Simulation summary

compound & symmetry & case & method & remark & result \\
\hline
PbLu2Te4 & P2/m & - & Boltzmann equation in r2SCAN+rVV10 & - & proportion of κ_L due to wave-like phonon tunnelling at 300 K (Boltzmann equation, r2SCAN) 6.68 %; κ_L,max/κ_L,min at 300 K (r2SCAN, BTE) 1.73; r2SCAN BTE phonon thermal conductivity κ_ph in the direction of poorest heat conduction at 300 K 1.10 W/mK; average phonon broadening relative to mode frequency at 300 K from the BTE with the r2SCAN functional 2.38 %; κ_l,avg (300 K, phonon BTE, r2SCAN) 1.52 W/mK \\
ordered Ge0.75Si0.25Te & R3m & - & r2SCAN+rVV10 & - & elastic shear modulus 30 GPa; Young's modulus E 71 GPa \\
Ca2AlPN4 & P21/m & (10-1) surface & r2SCAN & - & IP 3.03 eV \\
Ba2GaSn3 & Cm & - & r2SCAN & - & net magnetization 0.00 Bohr magnetons per atom \\
KZnScTe3(011) surface & Cmcm & - & r2SCAN+rVV10 & - & surface energy per unit area 0.42 J/m2 \\
cerussite (PbCO3) & - & (210) slab & r2SCAN+rVV10 & - & surface energy per unit area 0.43 J/m2 \\
Mg3SeS2 & P-3m1 & temperature: 300 & HSE06 & - & κ_ph at 300 K along the most thermally conductive direction, from the BTE at the HSE06 level 5.34 W/mK; mean lattice contribution to the thermal conductivity at 300 K with all elements monoisotopic (Boltzmann equation, HSE06) 5.25 W/mK; four-phonon contribution to the total scattering rate of heat-carrying phonons at 300 K (HSE06) 12 %; MFP below which phonons contribute 50% of κ_lat at 300 K (HSE06, BTE) 12.5 nm; a-axis lattice thermal conductivity at 300 K (BTE, HSE06) 5.34 W/mK; b-axis lattice thermal conductivity at 300 K (HSE06, phonon BTE) 5.34 W/mK \\
AgMg2AlS4 & Pmn21 & - & HSE06 & - & calculated lowest direct bandgap 3.88 eV; calculated band gap including spin-orbit coupling 3.74 eV; density 2.92 g/cm3; energy relative to the most stable decomposition products -1 meV per atom \\
AlSiSe3 & P-31m & - & r2SCAN+rVV10 & - & density 4.25 g/cm3; energy relative to the most stable decomposition products 1 meV per atom; cohesive energy of the solid 4.06 eV/atom \\
SrCu2GeS4 & P3221 & - & Boltzmann equation in r2SCAN & - & proportion of κ_L due to wave-like phonon tunnelling at 300 K (Boltzmann equation, r2SCAN) 12.31 %; κ_L,max/κ_L,min at 300 K (r2SCAN, BTE) 1.07; r2SCAN BTE phonon thermal conductivity κ_ph in the direction of poorest heat conduction at 300 K 1.66 W/mK; average phonon broadening relative to mode frequency at 300 K from the BTE with the r2SCAN functional 4.26 %; average lattice thermal conductivity at 300 K (r2SCAN) 1.73 W/mK \\
Cu2ZnSiTeS3 & Cm & - & r2SCAN & - & ΔE_f -0.52 eV/atom \\
InGaO3 & P63/mmc & temperature: 300, mass of: Ga, mass: 27.0 & Boltzmann equation in PET-MAD, on a structure that the potential relaxed and DFT didn't, with Ga's mass set to 27 & - & coherence fraction κ_C/κ_L at 300 K (MLIP, BTE, one element's mass changed) 2.00 %; four-phonon scattering fraction for heat-carrying phonons at 300 K (BTE, MLIP, one element's mass changed) 4.0 %; mean free path Λ_50 at which the normalized cumulative κ_lat reaches 0.5 (BTE with an ML potential, one element's mass modified, T = 300 K) 67.9 nm; phonon BTE thermal conductivity in the a direction at 300 K from an ML potential with a modified mass for one atomic species 23.61 W/mK; b-axis lattice thermal conductivity κ_lat at 300 K with mass substitution on one element (machine-learned interatomic potential, phonon BTE) 23.61 W/mK; c-axis κ_L at 300 K (MLIP, phonon BTE, one element's mass modified) 19.41 W/mK \\
SrAl2O4 & P21 & - & Boltzmann equation in the hybrid HSE06 & - & off-diagonal fraction κ_OD/κ_L at 300 K from phonon Boltzmann transport at the HSE06 level 22.56 %; HSE06 anisotropy ratio (max/min) of the lattice thermal conductivity at 300 K 1.17; HSE06 lattice thermal conductivity along the least conductive direction at 300 K 2.36 W/mK; mode-averaged phonon linewidth normalized by frequency at 300 K with the HSE06 hybrid functional 2.4 %; average κ_L at 300 K (HSE06, BTE) 2.60 W/mK \\
ordered CaTe0.5S0.5 & R3m & - & r2SCAN+rVV10 & - & ΔE_f -1.82 eV/atom \\
MgAlCrS4 & Pnma & - & r2SCAN & the magnetic order is undecided & maximum magnetic moment on an individual atom 2.79 μ_B; saturation magnetization 0.26 T; energy gain of the FM state over the most stable alternative spin configuration 0.0 meV per magnetic atom \\
Sc2CdN & Cmcm & - & r2SCAN & - & density 5.44 g/cm3; energy relative to the most stable decomposition products 51 meV per atom; cohesive energy of the solid 4.69 eV/atom; N(E_F) 0.50 per eV per atom \\
murchisite (Cr5S6) & P-31c & - & r2SCAN & - & a* − b* -0.7 \\
CuAu-I ordered InGaAs2 & P-4m2 & - & r2SCAN & - & r2SCAN electronic dielectric constant 12.21 \\
ScZr2In & I4/mmm & - & r2SCAN+rVV10 & - & net magnetization 0.00 Bohr magnetons per atom \\
SrAl2Sb2O7 & R32 & - & r2SCAN+rVV10 & - & V/N 15.9 Å^3/atom \\
AlGeO3 & P-31m & - & r2SCAN & - & κ_ph,a (300 K, r2SCAN BTE) 50.66 W/mK; lattice thermal conductivity along the b axis at 300 K (BTE, r2SCAN) 50.66 W/mK; κ_L along c at 300 K (r2SCAN-BTE) 33.10 W/mK; phonon mean free path at which the normalized cumulative κ_L reaches 0.5 (BTE with r2SCAN, T = 300 K) 208.8 nm; isotropic average of the lattice thermal conductivity tensor at 300 K without isotopic disorder (phonon Boltzmann equation, r2SCAN meta-GGA) 46.49 W/mK; relative weight of four-phonon processes in the scattering of heat-conducting phonons at 300 K (r2SCAN Boltzmann transport) 2.0 % \\
K3CaHP2O8 & C2/m & - & HSE06+D3 & - & V/N 13.5 Å^3/atom \\
SrLaMgRuO6 & Pc & - & r2SCAN & - & calculated E_g 1.47 eV \\
Bi3InS6 & R3m & - & derived from AMSET without the carriers' screening of phonons (r2SCAN's bands fitted to HSE06's, with spin-orbit coupling), and from the phonons' Boltzmann equation (r2SCAN+rVV10) & - & p-type zT_max at 900 K with κ_lat extrapolated from 300 K 0.36 \\
Pr2Er3Se6 & C2/m & - & r2SCAN & - & lowest principal value of ρ_e-ph at 300 K from the r2SCAN functional 26.91 micro-ohm cm \\
BiIrTe(100) surface & P213 & - & r2SCAN & - & IP 4.74 eV \\
Sr6ScAl(BO3)6(02-21) surface & R-3 & - & r2SCAN & - & surface energy per unit area 1.05 J/m2 \\
SrAuO2 & C2/m & - & r2SCAN & - & density 8.31 g/cm3; energy relative to the most stable decomposition products 49 meV per atom; cohesive energy of the solid 4.41 eV/atom \\
LiNb2Ru3 & P-3m1 & - & G₀W₀@r2SCAN & - & hot-electron lifetime at 2 eV (G0W0) 17.1 fs; single-shot GW inelastic MFP of excited electrons at 2 eV 4.6 nm; single-shot GW inelastic MFP of excited electrons at 5 eV 1.6 nm; quasihole lifetime at 2 eV from one-shot GW 10.4 fs; inelastic scattering length of holes at 2 eV in the G0W0 approximation 3.27 nm \\
hexagonal Na3P & P63/mmc & - & HSE06 & - & calculated E_g 1.10 eV \\
Pd3Zn10 & Cm & - & r2SCAN & - & V/N 14.2 Å^3/atom \\
Ac5Rh2O12 & C2/m & - & r2SCAN & - & V/N 16.6 Å^3/atom \\